First-principles data

r²SCAN gives MoReS2Te2 (Imm2) (+1.6% isotropic strain within the (001) plane) an electronic DOS in a window of about ±0.4 eV centered on the Fermi energy of 0.422 states/eV per atom, a strain energy Es of 3.010 meV atom⁻¹ and a mean in-plane stress (negative in compression) of 1.132 GPa.

r²SCAN predicts that SrCuTeO6 (P-31c) (+0.8% biaxial strain in the (0001) plane) has an electronic DOS in a window of about ±0.4 eV centered on the Fermi energy of 0.491 states/eV per atom, a strain energy Es of 1.117 meV atom⁻¹ and a mean in-plane stress (negative in compression) of 1.913 GPa.

r²SCAN predicts that InB2NAs2 (P3m1) has an electronic DOS in a window of about ±0.4 eV centered on the Fermi energy of 0.171 states/eV per atom.

HSE06 predicts that Ba2Cr4As4N (Pmmm) (spins alternating (100) planes) has an electronic DOS in a window of about ±0.4 eV centered on the Fermi energy of 0.140 states/eV per atom, a spin polarisation of the electronic states near the Fermi level of -39.69 % and a maximum site-projected spin moment of 3.580 μB.

SOGGA gives MnFe14Si (Cmmm) (+0.75% uniaxial strain along [100]) an electronic DOS in a window of about ±0.4 eV centered on the Fermi energy of 1.010 states/eV per atom, a spin polarisation of the electronic states near the Fermi level of 27.40 % and a maximum site-projected spin moment of 2.264 μB.

r2SCAN+rVV10 predicts that ordered Sn0.5Si4.5C (P3m1) has an electronic DOS in a window of about ±0.4 eV centered on the Fermi energy of 0.128 states/eV per atom.

r²SCAN gives PuRuB4 (Cmmm) (under uniaxial strain of +3% in the [010] direction) (remark: not the ground state) an electronic DOS in a window of about ±0.4 eV centered on the Fermi energy of 0.405 states/eV per atom, a spin polarisation of the electronic states near the Fermi level of 50.84 %, a maximum site-projected spin moment of 4.729 μB, a strain energy Es of 12.41 meV atom⁻¹ and a uniaxial stress (+ tensile, − compressive) of 12.92 GPa.

PBEsol gives PbCoS2 (P4/nmm) (antiferromagnetic order between adjacent (110) planes) an electronic DOS in a window of about ±0.4 eV centered on the Fermi energy of 0.568 states/eV per atom and a ΔE vs. the FM-initialized calculation of -17.91 meV per Co atom.